Calculated properties

Crystal & Symmetry & Case & Functional & Remark & γ_surf [J m⁻²] \\
\hline
YRh2As2 & P4/nmm & (100) surface, 6.2 Å film & MS1 & doubtful: it includes the strain energy of another functional's geometry & 1.21 \\
tetragonal HfWO4(100) surface & P4/nmm & film 7.1 angstroms in thickness & r2SCAN & doubtful: the cells may differ in a second way, such as a distortion that only some of them made, so their differences needn't come from the stated change & 1.17 \\
HfZr2SiC4 & P3m1 & (11-20) surface, 3.4 Å film & vdW-DF2 & doubtful: it includes the strain energy of another functional's geometry & 1.14 \\
tetragonal Y4RuPt3(110) surface & P4/mmm & film 4.8 angstroms in thickness & r2SCAN+SOC & doubtful: it includes the strain energy of another functional's geometry & 1.16 \\
orthorhombic Ag2GeTe3(110) surface & Cmc2_1 & film 19.8 angstroms in thickness & r2SCAN+SOC & doubtful: it includes the strain energy of another functional's geometry & 0.21 \\
Ta3W2Mo & P2/m & (100) surface, 11.2 Å film & EAM (force field) & - & 2.87 \\
YNi4GaAl2 & R-3m & (11-20) surface, 6.0 Å film & HISS & doubtful: it includes the strain energy of another functional's geometry & 1.73 \\
tetragonal LaSc2Al3(110) surface & P4/mmm & film 9.8 angstroms in thickness & MACE-MPA-0 (machine-learned potential) & - & 1.03 \\
cubic TiPdNiAl(110) surface & F-43m & film 8.5 angstroms in thickness & EAM (force field) & - & 1.29 \\
orthorhombic FeN2(010) surface & Pnnm & film 4.6 angstroms in thickness & r2SCAN+rVV10 & - & 1.15 \\
ZrCr6Ge6 & P6/mmm & (10-11) surface, 3.8 Å film & PBEsol & - & 1.72 \\
fluorite NpO2(110) surface & - & film 3.8 angstroms in thickness & r2SCAN+SOC & doubtful: it includes the strain energy of another functional's geometry & 1.15 \\
trigonal BaSrPt2Ga2(11-20) surface & P-3m1 & film 10.9 angstroms in thickness & PET-OMAD-S (machine-learned potential) & - & 0.81 \\
rhombohedral Ta6Co7(10-11) surface & R-3m & film 8.2 angstroms in thickness & HSE06 & doubtful: it includes the strain energy of another functional's geometry & 3.31 \\
tetragonal Mg2CdZn2Te5(100) surface & I-4m2 & film 6.7 angstroms in thickness & r2SCAN & - & 0.35 \\
cubic Mn3Ir(111) surface & Pm-3m & film 6.2 angstroms in thickness & MACE-MPA-0 (machine-learned potential) & - & 2.11 \\